We ran rev-vdW-DF2//r²SCAN+rVV10 on a neutral N atom on Si's site in H-terminated Si(001)-(2×1) under −1.5% in-plane strain (2.29 nm² cell) (remark: r2SCAN+rVV10 missed its lab check; includes a rearrangement of the surface) and found that its segregation energy from the ninth to the top atomic layer, negative if favourable is -0.72 eV, its E_seg, 9th → 3rd layer, between dimer rows (negative if favorable) is 0.27 eV, its ΔE_seg (L9 → L3, sub-dimer-row site), <0 favourable is -0.46 eV, its segregation energy from the ninth to the fourth atomic layer (between the dimer rows), negative if favourable is 0.17 eV, its E(layer 4, under a dimer row) − E(layer 9) is -0.35 eV and its segregation energy to the 6th atomic layer from the 9th (negative = energetically favored) is 0.02 eV.